Computed values

* Tl$_2$Sb$_2$O$_9$As$_2$(0 0 1) surface (P2$_1$/c, no. 14): r²SCAN surface energy per unit area 0.19 J m⁻²